Computed values

At the HSE06-D3(BJ)//r²SCAN+rVV10 level, the reaction [C2H3O2]* + Mo(CO)6 → [C2H3O2]Mo(CO)5* + CO at a full inhibitor layer of acetic acid (bound by AcOH + NH2* → C2H3O2* + NH3; 4.3 per nm²) on amorphous Si3N4 with 4.3 NH2 and 4.3 NH per nm² (1.16 nm² cell) (remark: not checked against measurements; its edge-sharing tetrahedra may be unusually reactive; one patch of a glass that a learned potential made; the slab has a lower form) shows an apparent activation energy relative to the separated reactants of 0.77 eV, a barrier height measured from the adsorbed state of 1.41 eV, an E(adsorbed products) − E(separated reactants) of 0.49 eV and a reaction energy to the fully separated products, referenced to the separated reactants of 0.20 eV.

At the r²SCAN level, a Ga atom (bonded to 4 O; 3.59 Å from the defect) at interstitial H (charge -1; as a hydroxyl; nearest metals Zn at 2.4 Å, Ga at 2.5 Å, In at 2.5 Å, In at 3.0 Å and Ga at 3.2 Å) in amorphous InGaZnO_x (In/Ga/Zn molar ratio 2/2/1) (remark: not checked against measurements; a learned potential made the glass; it may ionize in a larger cell; metals trap two of the electrons, and in HSE06 such forms are almost never as stable as charge +1; without the cell's charged background, about 0.2 eV higher per unit of positive charge; with the core hole its sign may differ) shows an initial-state ΔBE(Ga 1s) vs. the Ga mean in the defect-free film of -0.16 eV and a Ga 1s binding energy shift in the initial-state approximation, relative to the same atom without the defect of 0.00 eV.

According to HSE06, wurtzite GaN with 4.17% Y on the cation sublattice (fully relaxed, single Ga₄₆Y₂N₄₈ SQS) (remark: not checked against measurements) has an a-axis lattice parameter of 3.210 Å and a lattice constant c of 5.201 Å.

At the ωB97M-V//r²SCAN+rVV10 level, the reaction Si2H6(g) + H* → SiH3* + SiH4(g) (exchange with a surface group; the molecule's Si atom gives one of its own H atoms to the leaving group, and takes the surface's) at a surface Si atom on H-passivated Si(001)-(2×1) with one Ge atom immediately below the reaction site (surface cell area 2.36 nm²) (remark: not checked against measurements) shows a ΔE‡ (from the adsorbed state) of 1.91 eV, a TS energy vs. separated reactants of 1.41 eV, an energy barrier of the reverse surface reaction, from adsorbed products of 1.94 eV and an effective energy barrier including the desorption step (largest climb from any state to any later state) of 1.91 eV.

According to r²SCAN+rVV10, a surface Ir atom (bonded to 9 Ir, and to C of the adsorbate; 0.1 Å above the adsorbate-free surface's top heavy atom) beside reacted ZnEt2 (split into C2H5Zn (on Ir) and C2H5 (on Ir)) on clean Ir(111) (coverage 0.98 × 10¹⁴ cm⁻²) (remark: other products may be lower) has an Ir-Ir bond length (min) of 2.71 Å, a d_max(Ir–Ir) of 2.78 Å and a distance from surface Ir to the bonded C atom of the adsorbate of 2.13 Å.

At the LAK level, Li₂AuIn (F4̄3m) (remark: not checked against measurements) shows a ballistic conductance per unit area across the (001) plane of 0.775 ×10¹⁵ S/m², a ballistic conductance per unit area across the (110) plane of 0.754 ×10¹⁵ S/m², a ballistic conductance per unit area across the (111) plane of 0.770 ×10¹⁵ S/m² and a mean ballistic G/A, averaged over all planes of 0.766 ×10¹⁵ S/m².

According to LDA, rutile-phase TiO₂ containing 4 In and 4 Sb in place of Ti atoms per 8 formula units (zero-stress geometry in P4̄21m, lowest-energy atomic arrangement found, directions of the perfect rutile cell, taking a ≤ b) (remark: the same calculation in r2SCAN+rVV10 missed its lab check; the gap is narrow, which makes responses unsure; undoped rutile TiO2 comes out much too soft) has an a-axis soft-mode contribution normalized to the a-axis ionic dielectric constant of 0.13, a relative contribution of the soft mode to the lattice dielectric constant along b of 0.13 and a ratio of the soft-mode dielectric strength to the ionic permittivity along c of 0.14.

At the LDA level, anatase TiO₂:Y,Mo (2 Y and 1 Mo at Ti sites, 8-formula-unit cell) (stress-free P1 structure, lowest-energy arrangement identified) (remark: not checked against measurements; the anatase cell is partly reconstructed) shows a computed VBM–CBM gap of 2.20 eV.